Computed values

Sb diffusing by the vacancy mechanism in Al₃Ti (space group I4/mmm, #139) (substitutional on the Al site, paired with V_Al) was studied in DFT-r2SCAN (remark: this method missed its lab check; an upper bound), where its activation energy of diffusion at a fixed vacancy concentration equals 0.68 eV.

diamond(111), with one H on each top C atom, after replacing 18.3 H per nm² by Cl (in-plane supercell area: 0.88 nm2) was studied in r2SCAN+rVV10 (remark: a rebuilt layer, which a real surface needn't reach; this method missed its lab check on level shifts), where its VBM of the upper half of the slab vs. vacuum equals -5.93 eV and its lowest unoccupied eigenvalue of the upper half of the slab, aligned to the vacuum level equals -5.27 eV.

a polar Pca2_1 Hf₀.₅Zr₀.₅O₂(001) slab between the O faces of two RuO₂(100) electrodes shorted together (8 cation planes thick, ordered alloy, rutile RuO2 strained to fit the film, abrupt single-domain model, polarization counted from cubic fluorite, with 1/2 N added for each outermost cation at its top interface, polarized toward the top interface, at the interface that the polarization points toward) was studied in r2SCAN+rVV10 (remark: not checked against measurements; the film reconstructed here), where its number of contacts per unit area between film Zr and electrode Ru atoms equals 7.6 per nm², its shortest distance from a film zirconium atom to an electrode ruthenium atom equals 2.99 Å, its average contact length d_avg from zirconium in the film to ruthenium in the electrode equals 3.29 Å, its number of contacts per unit area between film Hf and electrode Ru atoms equals 7.6 per nm², its shortest distance from a film hafnium atom to an electrode ruthenium atom equals 3.06 Å and its average contact length d_avg from hafnium in the film to ruthenium in the electrode equals 3.41 Å.

Within DFT-HSE06, the (Vac_O + Ca_Ga) complex in β-Ga₂O₃ (charge +2, spin 1/2, on the Ga site with 4 O at a mean 1.84 Å and the O site with 3 Ga at a mean 1.91 Å, about C1 symmetry, nucleus: Ga with 4 O at 1.82 to 1.85 Å, 3.33 Å from the atom with the most spin) (remark: the isotropic part lacks core polarization) is found to have a ⁶⁹Ga principal hyperfine coupling constant (smallest in magnitude) of -13.1 MHz, a ⁶⁹Ga A-tensor eigenvalue of intermediate magnitude of -14.4 MHz and a largest-magnitude principal value of the ⁶⁹Ga hyperfine tensor of -14.5 MHz.

The recoil ejection of SiO from the surface of β-Si₃N₄(101̄0) (bare, then 2 N exchanged for 3 O, 0.8/nm²) (SiO kicked as a unit along the outward surface normal, shared ligands included, bound by 3 Si-N and 1 O-Si bonds, Si 1.21 Å below the topmost atom, 1.32 nm² supercell, T = 0 K) was studied in DFT-r2SCAN (remark: not checked against measurements), where its frozen-fragment dissociation energy for loss of neutral SiO equals 12.02 eV.

An O atom (bonded to 3 Ga; 2.69 Å from the defect) at an O vacancy holding one H (charge -1; as H on metal; the missing O was bonded to 2 Ga and 1 Zn; nearest metals Ga at 1.4 Å, Ga at 2.1 Å, Zn at 2.6 Å, Ga at 2.9 Å and Ga at 3.1 Å) in amorphous In-Ga-Zn oxide (In:Ga:Zn = 1:2:1) was studied in DFT-r2SCAN (remark: such values missed their lab check; a learned potential made the glass; it may ionize in a larger cell; metals trap two of the electrons, and in HSE06 such forms are almost never as stable as charge +1), where its ¹⁷O quadrupole coupling constant (C_Q) equals 6.22 MHz and its asymmetry parameter of the nuclear quadrupole interaction equals 0.21.

Within rev-vdW-DF2, an ordered monolayer of the alkyne C12H5F17 (R-C≡CH → RCC* + ½ H2, R = 1H,1H,2H,2H-perfluorodecyl) on bare Ir(111) surface (2.62 molecules/nm², 1 per cell) (remark: not checked against measurements; a thicker slab probably binds a little more strongly) is found to have a ΔE_rxn per molecule (vs uncoated surface + gas, negative if favourable) of -2.47 eV and a grafting energy per unit area from the vapour onto the ungrafted surface (negative = favourable) of -6.5 eV/nm².

An ordered monolayer of the amine C12H27N (R-NH2 → RNH2*, R = dodecyl) on bare Al(111) surface (4.15 molecules/nm², 2 per cell) was studied in BEEF-vdW on rev-vdW-DF2 geometries (remark: not checked against measurements; a thicker slab binds a little more weakly), where its ΔE_rxn per molecule (vs uncoated surface + gas, negative if favourable) equals -0.96 eV.

An ordered monolayer of the phosphonic acid C12H27O3P (R-PO(OH)2 → RPO3H* + ½ H2, R = dodecyl) on bare Nb(110) surface (4.34 molecules/nm², 1 per cell) was studied in rev-vdW-DF2 (remark: this kind of calculation missed its lab check; such tilts were far too large), where its tail-group tilt (from surface normal) equals 37 degrees.

The reaction Si-O + HBr → Si-Br + H-O of one molecule with one Si-O bond in a-La₂Si₂O₇ (at a 1.63 Å scissile bond chosen as representative, where the attacked silicon has 4 O ligands and the leaving oxygen binds 1 Si and 2 La at 103° and 134° to the bond) was studied in PBE0-D3(BJ) on r2SCAN+rVV10 geometries (remark: a learned potential made the glass), where its calculated Eg(Γ) before the molecule arrives equals 6.68 eV.

P_Mo at the coincidence interface of tetragonal MoSi₂(110) with elemental Ti(0001) (areal solute density 1/0.71 nm⁻², commensurate 4:9 surface cells, θ = 0.1°, ε(Ti) = 2.8%, 2.5%) was studied in DFT-r2SCAN (remark: not checked against measurements; an idealized interface, with no sites tried inside the Ti), where its min E_seg vs. substitutional solute in bulk MoSi₂ (E_seg < 0: segregation favored) equals -5.23 eV.

the gas-phase dissociative ionization e⁻ + CrCp(CO)2(NO) → Cr(CO)2(NO)⁺ + Cp + 2 e⁻ was studied in ωB97M-V//ωB97X-D3(BJ) (remark: not checked against measurements; far from the other functionals; the double hybrid and the other functionals disagree; a ground state's spin is unsure; spin-contaminated), where its thermodynamic threshold energy at 0 K equals 10.89 eV.

the surface reaction H₂* + Cl* ⟶ HCl* + H* over mixed Co–Si-terminated CoSi(100) with 8.5 nm⁻² of preadsorbed Cl (periodic surface cell of 1.17 square nanometres) was studied in RPBE//rev-vdW-DF2 (remark: not checked against measurements; the surface itself rearranges; the layer rearranges into a higher form than its reference, and a lower one may exist), where its ΔE_rxn (species adsorbed separately) equals -1.13 eV.

Within LC-ωPBE-D3(BJ)/SMD//B3LYP-D4, H₃PO₄-mediated Si–N bond hydrolysis in SiF₃–N(CH₃)₂ (SiCN cluster model) in water (3 added explicit waters, c(etchant) = 1 mol/L, along the associative path) (remark: this method missed its lab check; the change with temperature is unreliable; rough, as its top isn't a saddle; ωB97M-V's Si-N barriers are far below those from measured etch rates) is found to have a lg(k/s⁻¹) per bond from Eyring theory at 80 °C and c(etchant) = 1 mol/L of 3.3 and a lg(k/s⁻¹) per bond from Eyring theory at 160 °C and c(etchant) = 1 mol/L of 5.5.

Within B3LYP-D4/C-PCM, the aqueous oxidation of the Si-H bond of Si(OH)-H on an edge of a ten-atom cage cut from silicon and capped with H, as on a (100) face (a cluster model of silicon) by peracetic acid with HF (3 extra explicit H2O, preassociated etchant at 1 mol/L, multistep oxidation) (remark: this method missed its lab check) is found to have an increase in Gibbs energy at 25 °C across the pair of points setting the barrier in ωB97M-V of 81.3 kJ mol⁻¹.

Within r2SCAN+rVV10, the removal of one surface atom as TiF4(g) on fluorinated anatase TiO₂(001) (4.7 terminal F per nm²) with 1.6 HF per nm² adsorbed on it (in-plane supercell area: 1.28 nm2) (remark: not checked against measurements; a rebuilt layer, which a real surface needn't reach; an upper bound) is found to have a minimum removal energy over the sites sampled, any ligands coming from the surface of 3.45 eV.

Within G0W0@ωB97X-D3(BJ)//ωB97X-D3(BJ), gaseous SiMe3(NC4H8) (name: trimethyl(pyrrolidino)silane) is found to have a binding energy of the occupied level numbered 1 from the HOMO, degenerate sets counted once of 8.3 eV, a binding energy of the occupied level numbered 2 from the HOMO, degenerate sets counted once of 10.8 eV, a binding energy of the occupied level numbered 3 from the HOMO, degenerate sets counted once of 11.6 eV, a binding energy of the occupied level numbered 4 from the HOMO, degenerate sets counted once of 11.7 eV, a binding energy of the occupied level numbered 5 from the HOMO, degenerate sets counted once of 12.1 eV and a binding energy of the occupied level numbered 6 from the HOMO, degenerate sets counted once of 13.1 eV.

Within rev-vdW-DF2, NH₃ on the (0001) surface of ruthenium precovered with 2.9 CH₂CHCH₂ species per nm² (periodic surface cell of 1.02 square nanometres) (remark: this method missed its lab check on clean surfaces) is found to have an adsorption energy ΔE_ads (exothermic negative) of -0.68 eV and a ΔE_ads relative to the clean surface (positive = weaker adsorption) of 0.51 eV.

An O atom (bonded to 2 Ga and 2 Zn; 3.92 Å from the defect) at an O vacancy holding two H (charge 0; as two H on metals; the missing O was bonded to 2 Ga and 1 Zn; nearest metals Ga at 1.8 Å, Ga at 1.9 Å, Zn at 2.4 Å, Zn at 2.6 Å and Ga at 3.4 Å) in a-GaZnO (Ga:Zn = 1:1) was studied in DFT-r2SCAN (remark: such values missed their lab check; a learned potential made the glass; includes a lasting rearrangement of the glass; the sign means little, as η is near 1), where its ¹⁷O quadrupole coupling constant (C_Q) equals -2.87 MHz and its asymmetry parameter of the nuclear quadrupole interaction equals 0.98.

Those unreacted O-H bonds that were held in place (6 per cell) around the step O-MoOCl3* + H2S → O-MoOCl2(SH)* + HCl (earlier: MoOCl4 binds at O-H and loses Cl as HCl) on OH-terminated α-cristobalite SiO₂(101) with 4.9 single Si-OH groups per nm² (slab model with a cell area of 1.6 nm²) was studied in finite-field PBEsol (remark: not checked against measurements; the product may have lower forms; each bond is taken as a local mode), where its total stretching-mode intensity IIR after the reaction step (surface-normal field) equals 307 km/mol.

Within DFT-r2SCAN, the bound Ar–vacancy pair, with the vacancy on the Ti site, in TiC (space group Fm3̄m, #225) (Ar surrounded by 5 Ti and 9 C, with matrix C pushed off the regular sites) (remark: rough, from a coarse k-mesh) is found to have a relaxation volume ΔV_rel of 8.3 Å³.

Within r2SCAN+rVV10, tetragonal (P42/nmc) ZrO2 with Ge on 3.12% of the cation sites and Sn on 3.12% of the cation sites (stress-free, one quasi-random Zr30GeSnO64 cell) (remark: this method missed its lab check) is found to have an energy difference from the polar Pca2_1 phase, E − E(Pca2_1) of -2.3 meV per formula unit.

a single Nb adatom on bare CoSi2(111), ending in a Si-Co-Si trilayer was studied in r2SCAN+rVV10 (remark: this method missed its lab check on barriers), where its minimum activation energy for surface diffusion by hopping equals 2.324 eV.

A C atom (in C3H8HfN; bonded to 3 H and N) of the adsorbed product of the step O-H* + (O)2Hf(NEtMe)2* → (O)3Hf(NEtMe)* + HNEtMe (earlier: Hf(NEtMe)4 binds at O-H and loses NEtMe as HNEtMe, then the grafted group loses NEtMe as HNEtMe to another O-H) on hydroxyl-covered monoclinic HfO₂(1̄11) with OH densities of 2.3 nm⁻² (terminal) and 2.3 nm⁻² (bridging) (adsorbed at a surface density of 0.76 × 10¹⁴ per cm²) was studied in r2SCAN ΔSCF on r2SCAN+rVV10 geometries (remark: not checked against measurements; the product may have lower forms), where its carbon 1s core-electron binding-energy shift relative to C bonded to 3 H and N in gaseous Hf(NEtMe)4, averaged over 4 such atoms equals -0.01 eV, its initial-state part of the C 1s shift relative to C bonded to 3 H and N in gaseous Hf(NEtMe)4, a mean over 4 such atoms equals 0.51 eV and its ΔEFS(C 1s) vs. ⟨C(3 H, N)⟩ over 4 atoms in Hf(NEtMe)4(g) equals -0.52 eV.

Within harmonic transition-state theory on optB88-vdW//rev-vdW-DF2, SiH₃CH₃* → CH₃* + SiH₃* on Mo₃Si(110) with Si termination and a N(CH₃)₂ precoverage of 3.7 per nm² (periodic surface cell of 1.35 square nanometres) (remark: the same calculation in rev-vdW-DF2 missed its lab check on clean surfaces' barriers; the layer rearranges into a higher form than its reference, and a lower one may exist; the search may have missed a lower arrangement of the layer) is found to have a log10 of the forward rate coefficient in s⁻¹ at 200 °C of -1.8, a log10 of the forward rate coefficient in s⁻¹ at 300 °C of 0.7, a log10 of the forward rate coefficient in s⁻¹ at 400 °C of 2.5, a log10 of the reverse rate constant in s⁻¹ at 300 °C, per site at unit coverages of 7.7 and a log10 of the reactive uptake coefficient at 300 °C, excluding site blocking by the layer of -7.4.

the reaction of MoF₆ with PH₃ to form Mo(PH₂)F₅ and HF in the gas phase was studied in CCSD(T)//ωB97X-D3(BJ) (remark: the same calculation in ωB97M-V missed its lab check on activation energies; its basis overbinds saddles with such heavy atoms, so the barrier is probably too low), where its activation enthalpy at 298 K relative to the separated reactants on the singlet surface equals 126.3 kJ mol⁻¹.

Within DFT-HSE06, Rh_Pb in TiZrPb₂O₆ (space group R3m, #160) (Wyckoff site 3a, coordination number 9 with O ligands, mean distance 2.77 Å, each chemical potential equal to the energy per atom of the pure element) (remark: a hybrid suits this metal reservoir poorly; not checked against measurements) is found to have a formation energy for EF in the middle of the band gap of 1.76 eV, an energetically most favorable charge state, Fermi level halfway between VBM and CBM of -1 e, a formation energy at the VBM for charge state +4 of -0.67 eV, a formation energy at the VBM for charge state +3 of -0.33 eV, a formation energy at the VBM for charge state +2 of 0.09 eV and a formation energy at the VBM for charge state +1 of 0.55 eV.

an unsupported w-ZnO(101̄0) film (P6_3mc, 6 cation layers) (2×1 cell, bare, 1 Mg_Zn per 34 Å² cell, dopants in the outermost cation layer) was studied in r2SCAN+rVV10 (remark: this method missed its lab check), where its E_seg relative to the middle of the film (negative means favorable) equals -0.015 eV per Mg.

Within DFT-r2SCAN, an In atom (bonded to 6 O at 2.09 to 2.34 Å) in amorphous In-Zn oxide (In:Zn = 2:1) (defect-free, quenched sample 6) (remark: such values missed their lab check, which had only other elements; a learned potential made the glass) is found to have an indium-115 quadrupolar coupling C_Q of -147 MHz and an asymmetry parameter of the nuclear quadrupole interaction of 0.53.

Na migration by the interstitial mechanism in NbN (space group P-6m2) was studied in RPBE on r2SCAN geometries (remark: not checked against measurements), where its migration barrier Em (∥ [001]) equals 2.04 eV, its activation energy for migration in three dimensions equals 2.49 eV and its formation energy of the highest transition state for Na migration, referenced to bulk Na equals 12.06 eV.

Mn_Hf in zircon-type HfSiO₄ (charge +1, spin 2, about Cs symmetry, nucleus: O with 1 Si at 1.66 Å and 1 Hf at 2.16 Å, 2.92 Å from the atom with the most spin) was studied in DFT-HSE06 (remark: the ground state is unsure), where its ¹⁷O HFC principal value Aii (lowest in magnitude) equals 16.2 MHz, its oxygen-17 hyperfine interaction tensor eigenvalue with the middle absolute value equals 16.4 MHz, its largest-magnitude principal value of the ¹⁷O hyperfine tensor equals -70.1 MHz and its core-polarisation term of the isotropic ¹⁷O HFCC equals 23.9 MHz.

An O atom (bonded to 1 In, 1 Ga and 2 Zn; 2.88 Å from the defect) at an O vacancy holding one H (charge -1; as H on metal; the missing O was bonded to 3 In and 1 Zn; nearest metals In at 2.1 Å, In at 2.1 Å, In at 2.4 Å, Zn at 2.4 Å and Zn at 3.0 Å) in amorphous InGaZnO₄ was studied in DFT-r2SCAN (remark: such values missed their lab check; a learned potential made the glass; it may ionize in a larger cell; metals trap two of the electrons, and in HSE06 such forms are almost never as stable as charge +1), where its ¹⁷O quadrupole coupling constant (C_Q) equals 3.55 MHz and its asymmetry parameter of the nuclear quadrupole interaction equals 0.43.